Computed values

Ba2SnSe3F2 (Pnma) by r2SCAN+rVV10 => bulk modulus 43 GPa
Sr2Cu2Sn (Immm) by r²SCAN => width of the hyperbolic frequency range 0.00 eV, average interband ε₂ between 800 and 2500 nm 25
ScHf2ZrAs4 (P2/m) by r²SCAN => occupation n_3d per Sc atom 1.9, centre of gravity of the occupied Sc 3d states with respect to the Fermi energy -3.22 eV, occupation n_5d per Hf atom 3.0, occupation n_4d per Zr atom 3.1, centre of gravity of the occupied Zr 4d states with respect to the Fermi energy -3.39 eV, occupation n_4s per As atom 1.5
Al5Ge (Cmmm) by r²SCAN => bulk modulus 85 GPa
Pt2AuIn (P4/mmm) by r²SCAN => calculated bandgap 0.00 eV
BaSnAs2 (I-42d) by r2SCAN+rVV10 shifted to the HSE06 gap => refractive index extrapolated to infinite wavelength 3.29, electronic part of the relative permittivity (εel) 10.8, index of refraction at 589 nm 4.21, long-wavelength Δn 0.406, Δn(589 nm) 0.625, direct absorption edge (α = 1 μm⁻¹) 1.18 eV
Ba12Ag6In (Im-3) by r²SCAN (remark: metallic, and in good metals electrons carry most of the heat) => ratio of bulk to shear moduli (K/G) 1.67, longitudinal speed of sound 2.32 km/s, transverse speed of sound 1.34 km/s, Debye-averaged speed of sound 1.48 km/s, Debye characteristic temperature 126 K, minimal lattice thermal conductivity (k_min) 0.23 W/m·K
Cs2AcIO6 (R-3m) by r²SCAN => mean atomic volume 19.4 Å³ per atom